At the r2SCAN meta-GGA level, amorphous Ti$_{0.3}$Sc$_{0.25}$Ta$_{0.23}$Al$_{0.22}$O$_{1.88}$ (remark: a learned potential made the glass) shows a static relative permittivity of 19.611. At the r²SCAN+rVV10 level, amorphous Sn52In26Ga22 oxide (remark: a learned potential made the glass) shows a mean Born effective charge (BEC) on gallium atoms of 3.05 e, a mean Born effective charge (BEC) on indium atoms of 3.34 e, a mean Born effective charge (BEC) on oxygen atoms of -2.08 e and a mean Born effective charge (BEC) on tin atoms of 4.06 e. According to HSE06 hybrid DFT, europium substituting for titanium in amorphous O-Ti (33.3 at.% Ti, balance O) (remark: this method missed its lab check; a learned potential made the glass) has a std. dev. over sites, vertical level vs. VBM, 0 → -1 of 0.23 eV and a std. dev. over sites, vertical level vs. VBM, -2 → -1 of 0.52 eV. According to r²SCAN+rVV10, amorphous Hf31Nb25W23Zr21 oxide (remark: a learned potential made the glass; the cells have voids) has a mass density ρ$_m$ of 6.21 g/cc.